- Cl adatom on clean Cu(111), coverage 1.14 per nm²: r2SCAN+rVV10 shortest bond from adsorbate Cl to surface Cu 2.35 Å